First-principles data

tetragonal Hf3ScTi4Sb4 (hafnium scandium titanium antimonide) (space group I4mm, No. 107) / PBEsol / density of states within about 0.4 eV of the Fermi energy 0.644 states/eV per atom / shear modulus (VRH average) 56.16 GPa / VRH Young's modulus 146.5 GPa / C11 249.8 GPa / C12 26.84 GPa / C13 90.56 GPa
In2S3 (space group Imm2), +2% uniaxial strain along [100] / r2SCAN / strain-induced change in total energy 1.984 meV/atom / uniaxial stress σ (positive in tension) 1.205 GPa
MgC2 (space group P42/mnm) / rev-vdW-DF2 (remark: without LO-TO splitting) / highest-frequency Γ mode without LO–TO splitting 1924 cm-1
V3N (space group P6322), on the lattice of Fe3N / PBEsol / lowest optical phonon frequency at Γ (imaginary shown as negative) -51.41 cm-1
tetragonal intermetallic TiPt6Pd (space group P4/mmm, No. 123) / PET-OMAD-S (machine-learned potential) / lowest optical phonon frequency at Γ (imaginary shown as negative) 88.91 cm-1
rhombohedral intermetallic RuPt2Al4 (space group R-3m, No. 166), uniaxially strained by +2% along [0001] / r2SCAN / lowest optical phonon frequency at Γ (imaginary shown as negative) 96.41 cm-1
rhombohedral CdAl2S4 (cadmium aluminum sulfide) (space group R-3m, No. 166) / rVV10 / ΔH_f -1.03 eV per atom
Mg6SSe5 (space group C2/m) / PBEsol / V/N 19.7 Å³/atom
PtSe2O8 (space group C2/m) / rVV10 (remark: doubtful: two programs disagree under rVV10) / hole eff. mass (directional harmonic avg.) 3.740 m0
triclinic BeAg2GeTe3Se (space group P1, No. 1) / PET-OMAD-S (machine-learned potential) (remark: without LO-TO splitting) / highest-frequency Γ mode without LO–TO splitting 464 cm-1
SrMg2As2 (space group P-3m1), +4.5% uniaxial strain along [0001], other dimensions held / B3LYP / calculated smallest direct gap 2.573 eV
orthorhombic intermetallic TaRu (space group Pmmn, No. 59), lattice parameters set to MoRu values / HSE06 / calculated energy band gap 0.00 eV
monoclinic BaSiS3 (space group C2/m, No. 12) / PBEsol (remark: doubtful) / hole eff. mass (directional harmonic avg.) 1.144 m0
rhombohedral Ba3Mg3AsP2H3 (space group R3, No. 146) / PBEsol / calculated energy band gap 1.52 eV
monoclinic VSeBr (space group P2_1/m, No. 11), at p = 2 GPa / MN15-L / net magnetization 0.67 Bohr magnetons per atom
tetragonal ZnGa2SnAs4 (zinc gallium tin arsenide) (space group I-42m, No. 121) / r2SCAN (remark: without LO-TO splitting) / highest-frequency Γ mode without LO–TO splitting 252 cm-1
cubic Ba2LaAsO6 (space group Fm-3m, No. 225) / PBEsol / ΔH_f -2.61 eV per atom
Pt2AgGa2 (space group P-3m1) / PBEsol / density of states within about 0.2 eV of the Fermi energy 0.340 states/eV per atom
tetragonal LaSi2NbO8 (space group I-4, No. 82) / SCAN+rVV10 / calculated smallest direct gap 2.789 eV
orthorhombic Sr2Mg2PdPtSi4 (space group C222, No. 21), +2.25% equibiaxial strain in (100) / HSE06 / calculated energy band gap 0.00 eV
tetragonal intermetallic VPd2Au (space group P4/mmm, No. 123) / vdW-DF-C09 / V/N 14.8 Å³/atom
monoclinic Li2Lu2STe3 (space group C2, No. 5) / r2SCAN+D3(BJ)-ATM / ΔH_f -1.40 eV per atom
orthorhombic intermetallic TiCuZnGa (space group Pmmm, No. 47) / PBEsol / lowest optical phonon frequency at Γ (imaginary shown as negative) 131.1 cm-1 / electron-phonon coupling strength λ 0.331 / electron mean free path at 300 K 5.765 nm
tetragonal ordered Mg0.2Cd0.8O (space group I-4, No. 82), uniaxially strained by -0.75% along [001] / PBEsol (remark: without LO-TO splitting) / highest-frequency Γ mode without LO–TO splitting 506 cm-1